DFT results

When SrGa₃CmO₇ in Cmm2 is calculated with r²SCAN, the abs(ms) on Cm (SOC) is 6.27 μ_B.
We ran r²SCAN on ScRh₆P₄ in P-6 and found that its volume per atom is 14.0 Å^3/atom.
When YHf₂Ga₄ in I4/mmm is calculated with r²SCAN, the average interband dielectric loss factor ε″ over the 800–2500 nm band is 31.
We ran HSE on Ba2SrTe3 in Immm and found that its calculated electronic band gap is 2.33 eV.
We ran r²SCAN on HfTa₂Sb in Cmcm and found that its Fermi-level DOS including spin-orbit effects is 0.48 per eV per atom.
When zirconium disilicide (ZrSi₂) in Fddd is calculated with r²SCAN, the ε2^inter(3 eV) is 19 and the ε2^inter(5 eV) is 14.
When MnInSnCl₅ in C2/c is calculated with HSE, the calculated electronic band gap is 3.78 eV.
We ran r²SCAN on Ba₂RuIrO₆ in R-3m and found that its me* in the ab plane is 4.8 m_0.